PET-MAD (a learned potential) predicts that the Si diffusion step via Si(2+)–O–Si(3+) (across 18, with Si–O–Si angle 144°) in Si(001)–SiO2 interface model A strained by -2.5% has a reaction energy of the hop of 0.985 eV and an energy barrier for the hop of 1.00 eV.
r2SCAN (VASP, on a learned potential's structure) predicts that N hopping along NH(for O)-Si⁴⁺-NH(for O) at a Si(110)/SiO2 interface, model A (around 19: Si-O-Si 139° and 147°) at -1.2% strain has a reaction energy of the hop of -0.236 eV and an energy barrier for the hop of 2.25 eV.